MoW [Cmmm], under biaxial strain of -2% in the (100) plane / DFT (PBE) / longest distance from Mo to its first shell of neighbours: 2.726 Å / strain normal to the (100) plane: 1.496 %